Calculated properties

Calculations on cubic Si<sub>3</sub>C<sub>5</sub> (P-43m, no. 215) with Tersoff (force field) yield an enthalpy of mixing ΔH<sub>mix</sub> with respect to pure Fd-3m silicon and Fd-3m carbon of 89.14 meV/atom.